Computed values

K₂S₂O₆ (potassium dithionate) [P321] by DFT-r2SCAN => refractive indices for light polarised (across c) 1.458, refractive indices for light polarised (along c) 1.519 [experiment: refractive index 1.456 (trigonal 32, in the basal plane), refractive index 1.485 (single crystal, at 3390 nm, along c, 298 K)]
brownmillerite Sr₂In₂O₅ [Ima2] by DFT-r2SCAN => refractive indices for light polarised (along a) 1.990, refractive indices for light polarised (along b) 1.951, refractive indices for light polarised (along c) 1.953